According to ωB97X-D3(BJ), gaseous AuO (name: gold monoxide) has a Au-O distance of 1.909 Å.